Simulation summary

Nb$_2$O$_{10}$TaV in Pm, monoclinic | GGA-PBEsol | shortest center-to-vertex distance in the Ta coordination polyhedron: 1.858 Å | first-shell Ta bond distance (max.): 2.177 Å
Si$_8$TaTi$_6$Zr in Pmm2, orthorhombic | r²SCAN | first-shell Ti bond distance (max.): 3.060 Å
ErAgOS in I-4m2 | SevenNet-l3i5 (machine-learned potential) (remark: without LO-TO splitting) | highest-frequency Γ mode without LO–TO splitting: 403 cm⁻¹
GaN$_2$Sc in P4/mmm, tetragonal | LDA | shear modulus (VRH average): 150.6 GPa | Hill Young's modulus E$_H$: 369.0 GPa | C$_{11}$: 457.2 GPa | C$_{12}$: 82.53 GPa | C$_{13}$: 140.5 GPa | C$_{33}$: 372.9 GPa
L10 GaTi | GGA-PBEsol | lattice constant a: 2.780 Å | lattice parameter c: 3.903 Å | volumetric mass density: 6.474 g/cm³ | mean distance to the closest neighbouring atom: 2.770 Å | shortest center-to-vertex distance in the Ga coordination polyhedron: 2.770 Å | first-shell Ga bond distance (max.): 2.780 Å
AlLu$_4$NbO$_{10}$ in Cc, monoclinic | GGA-PBE | shortest center-to-vertex distance in the Al coordination polyhedron: 1.776 Å | first-shell Al bond distance (max.): 1.815 Å
scandium trichloride in R$\bar{3}$, rhombohedral, +3% (0001) biaxial strain | r2SCAN+rVV10 (remark: doubtful) | conduction-band effective mass: 4.79 m_e
S$_3$Se$_4$TeW$_4$ in P3m1, trigonal, at a pressure of 1 GPa | HSE06@PBE | calculated band gap E$_g$: 0.97 eV